{"formula": "low-density amorphous structure of InGaZnO4 at 5.24 grams per cubic centimetre", "case": "O atom (bonded to 2 Ga and 1 Zn at 1.82 to 2.00 Å), defect-free, quenched sample 6", "xc": "HSE06 on r²SCAN geometries", "remark": "such values missed their lab check; a learned potential made the glass; the sign means little, as η is near 1", "quadrupole coupling C_Q of ¹⁷O [MHz]": 4.54}